DFT results

Fe, thin film exposing the (111) face, ≈7 Å thick, Fe → Co substitution at the outermost Fe sites by DFT-PBEsol -> average nearest-neighbour interatomic distance 2.330 Å, separation of the outermost nuclei along the surface normal 6.138 Å, nearest-neighbor distance between a substituted site and the rest of the film 2.262 Å
SrI2(001) slab (space group Pnma), d_slab = 8.5 Å by DFT-PBE -> average nearest-neighbour interatomic distance 3.144 Å, slab thickness between the outermost nuclei 9.104 Å, minimum nearest-neighbour distance 2.942 Å